Calculated properties

HfSnSi2O8 (space group #82); MACE-MPA-0 (machine-learned potential); formation energy per atom: -2.73 eV atom⁻¹
As4Te3Se3, 2D form; HSE06@PBE (remark: doubtful); ionisation energy: 4.93 eV
CsKAgInCl6 (space group F-43m); PBE; conduction-band effective mass: 0.27 mₑ
BiSbSeTe2 (space group #10), 2D form, 2 layers thick; MS2; conduction band minimum below the vacuum level: 4.49 eV